Computed values

Formula & Space group & Case & Theory & Remark & Result & experiment \\
\hline
Co$_3$Ni$_2$Al$_4$Si$_2$ & Immm & - & DFT (r2SCAN) & - & enthalpy of formation -0.48 eV/atom & - \\
Ba2ZnS3 & Pnma & - & DFT (r2SCAN) & - & ρ 4.49 g/cc; decomposition energy (negative if stable) -16 meV per atom; cohesive energy (E$_{coh}$) 4.36 eV/atom & density = 4.5 g/cm³ (orthorhombic, experimental) \\
Sr5RuO8 & Pbam & - & DFT (PBEsol) & - & ρ 5.28 g/cc; decomposition energy (negative if stable) 43 meV per atom; DOS at E$_F$ 0.62 per eV per atom & - \\
RaGe2O5 & P-1 & - & hybrid DFT (HSE06) & - & cell volume per atom 14.2 Å³ per atom & - \\
CaSn$_2$Te$_3$ & P-3m1 & - & DFT (r2SCAN) & - & net spin moment 0.00 Bohr magnetons per atom & - \\
SrAu$_2$SnS$_4$ & C222$_1$ & - & DFT (r2SCAN) & - & net spin moment 0.00 Bohr magnetons per atom & - \\
MgCd$_2$ZnTe$_4$ & I-4 & H interstitial (H$_\text{i}$) & DFT (r2SCAN) & - & binding energy of a single interstitial H atom -1.82 eV; volume change on inserting one H atom 16.7 Å3; change in total magnetic moment of the cell on adding one H atom 1 Bohr magnetons & - \\
MgFeO$_2$ & I4$_1$/amd & - & DFT (r2SCAN) & - & ρ 4.85 g/cc; decomposition energy (negative if stable) 121 meV per atom; cohesive energy (E$_{coh}$) 5.10 eV/atom & - \\
LiAlSiTe$_4$ & I-4 & - & hybrid DFT (HSE06) & - & calculated bandgap energy 2.11 eV & - \\
In$_6$As$_2$Se$_5$S & Cm & - & r2SCAN+rVV10 & - & rigidity modulus 20 GPa; Young modulus 52 GPa & - \\
ScZr$_2$Al(100) surface & I4/mmm & - & DFT (r2SCAN) & - & surface energy γ 1.54 J/m^2 & - \\
cubic pyrochlore Bi$_2$Ti$_2$O$_7$ & - & - & DFT (r2SCAN) & - & enthalpy of formation -2.38 eV/atom & - \\
Zr$_3$Ni$_6$Al$_2$(10-17) surface & R-3m & spin polarisation off & DFT (r2SCAN) & - & surface energy γ 2.02 J/m^2 & - \\
Ru2AlGe & Fm-3m & - & DFT (r2SCAN) & - & net spin moment 0.00 Bohr magnetons per atom & - \\
Al$_8$C$_3$N$_4$ & R3m & - & DFT (r2SCAN) & - & net spin moment 0.00 Bohr magnetons per atom & - \\
MgPt2Ga2 & P-3m1 & (01-11) surface & DFT (r2SCAN) & on (01−11), nearest to Pt & r2SCAN H$_2$(g) dissociative chemisorption barrier 0.22 eV & - \\
Ba5Ta4O15 & P63mc & - & hybrid DFT (HSE06) & - & enthalpy of formation -3.10 eV/atom & - \\
Ca$_7$AgZn$_8$O$_{16}$ & Pm & - & r2SCANh & - & calculated bandgap energy 1.35 eV & - \\
CuPd$_7$O$_{12}$ & P2/m & - & DFT (r2SCAN) & - & cell volume per atom 11.2 Å³ per atom & - \\
Cu$_2$Ti$_3$O$_7$ & P2$_1$/c & - & hybrid DFT (HSE06) & - & calculated bandgap energy 2.65 eV & - \\
BeSnO$_3$ & R-3c & - & DFT (r2SCAN) & - & enthalpy of formation -2.22 eV/atom & - \\
MgHf$_{23}$C$_{12}$N$_{12}$(001) surface & Pm & - & DFT (r2SCAN) & on the first side of (001), C next to Hf, H to C & r2SCAN final-state (FS) energy of CH$_4$ split into neighbouring adsorbates 0.39 eV & - \\
L12 ScPt$_3$ & Pm-3m & neutral Pt monovacancy (VPt) & r2SCAN with the RPA's correction & - & V_Pt formation energy (RPA-corrected) 2.34 eV & - \\
La$_3$BiO$_6$ & R-3 & - & r2SCAN+rVV10 & - & bulk modulus K 123 GPa & - \\